Within DFT (r2SCAN), tantalum nitride [P-6m2] (in the WC structure) is found to have a Bader charge of Ta (on the site beside 6 N) of 1.63 e and a Bader charge of N (on the site beside 6 Ta) of -1.63 e. Within r2SCAN on r2SCAN+rVV10 geometries, a surface Ta atom (bonded to 10 Ta, and to 2 O of the adsorbate; 0.1 Å above the adsorbate-free surface's top heavy atom) beside reacted H2O2 (split into 2 × OH (on Ta)) on adsorbate-free Ta(110) (at a coverage of 0.81/nm²) (remark: other products may be lower) is found to have a Bader charge of Ta (ground state) of 0.40 e and a Bader charge of Ta (with the core hole, counting its charge) of -0.28 e.